DFT results

the reaction CH2C(C)C(C)CHO* + O* → CH2C(C)C(C)CO* + OH* on Ru(0001)
functional: rev-vdW-DF2
remark: this method missed its lab check
activation barrier from the separately adsorbed reactants: 1.75 eV